Cs₄ZnPAs in R3m | revPBE+D3(BJ) | m_e* 0.29 m_0
GeSi₅ in P2/m | DFT-LDA (remark: doubtful) | m_e* 0.26 m_0
ordered Ge₀.₅Si₀.₅O₂ in P321 | r2SCAN meta-GGA | m_e* 0.57 m_0
LaYLu₂O₆ in Pm, uniaxially strained by -1% along [100] | DFT (PBEsol) | m_e* 0.60 m_0
ordered Hf₀.₅Ti₀.₅O₂ in P4̄m2 | r2SCAN meta-GGA (remark: doubtful) | m_e* 1.18 m_0
Al₅BN₆ in R3, biaxially strained by +1% in the (0001) plane | TPSS | m_e* 0.34 m_0
Zn₃Se₂ in P4mm | DFT (PBE) (remark: doubtful: it relaxed to a cell whose proportions differ from the given one's by over 8%) | m_e* 0.36 m_0
InScO3 in C2/m | rSCAN | m_e* 0.43 m_0
ordered In₀.₅Al₀.₅N in P3m1, biaxially strained by +0.5% in the (0001) plane | revPBE | m_e* 0.14 m_0
ordered Mg₀.₅Zn₀.₅TiO₃ in C2/c | r2SCAN meta-GGA | m_e* 2.51 m_0
ordered GaSe₀.₂₅S₀.₇₅ in P3m1 | PBE+D3(BJ) (remark: doubtful) | m_e* 0.18 m_0
scandium niobate in Cmmm, +2.25% shear deformation between [001] and [100] | DFT (PBEsol) | m_e* 0.82 m_0
Zn₃SiO₅ in P4/nmm | DFT (PBE) | m_e* 0.28 m_0
cubic cesium germanium bromide in Pm3̄m | r2SCAN meta-GGA | m_e* 0.13 m_0
YSc₄InN₆ in C2/m, biaxially strained by +2.4% in the (001) plane | LAK (remark: doubtful) | m_e* 0.44 m_0
BaK₂S₂ in P3̄m1, +1% strain along [112̄0], no Poisson relaxation | WC | m_e* 0.32 m_0
ordered Ta₀.₅Nb₀.₅N in C2 | DFT (PBE) (remark: doubtful) | m_e* 0.48 m_0
ordered CdS₀.₅Se₀.₅ in P3m1, (0001) plane strained biaxially by +1%, remaining dimensions unchanged | optB88-vdW (remark: doubtful: the differences between the cells may be largely numerical noise or rounding) | m_e* 0.07 m_0
tetragonal lead titanate in P4mm, uniaxially strained by +1.5% along [001] | GLLB-SC (remark: doubtful) | m_e* 1.08 m_0
Y₃Si₆N₁₁ in P4bm, pressure: 4.5 GPa | DFT (PBE) | m_e* 2.02 m_0
AlBNAs in P6̄m2, biaxially strained by +0.5% in the (0001) plane | LDA (VWN) | m_e* 0.25 m_0
ordered W₀.₂₅Mo₀.₇₅S₀.₇₅Te₁.₂₅ in Pm, (001) plane strained biaxially by +1.6%, remaining dimensions unchanged | r2SCAN meta-GGA | m_e* 0.64 m_0
NaPb₂LaTi₄O₁₂ in P4̄2m | r2SCAN meta-GGA | m_e* 0.72 m_0
CsLuTi₂O₆ in Amm2, pressure: 1.5 GPa | DFT (PBEsol) | m_e* 1.78 m_0